rev-vdW-DF2 gives WS3 (space group P-421m) (under 1.5 GPa) a lattice constant a of 10.96 Å, a length of lattice vector c of 3.656 Å, a mass per unit volume of 4.239 g/cm^3, an avg. NN distance r_NN of 2.176 Å, a d_min(S–first shell) of 2.133 Å and a longest center-to-vertex distance in the S coordination polyhedron of 2.307 Å.

PBEsol gives fluorite-type NiSi2 (-1.5% uniaxial deformation along [110]) an electronic density of states near the Fermi level (within about 0.2 eV) of 0.298 states/eV per atom, an average Fermi velocity of 6.475 10⁵ m/s, an energy difference ΔE with respect to the unstrained lattice of 1.408 meV/atom and a uniaxial stress (tension positive) of -2.341 GPa.